| Formula | Space group | Method | Interband contribution to ε2 at 3 eV | Interband contribution to ε2 at 5 eV |
|---|---|---|---|---|
| NiAs-type chromium antimonide | - | DFT (r2SCAN) | 17 | 9.6 |
| LaIrGeSi | Cmcm | DFT (r2SCAN) | 11 | 9.3 |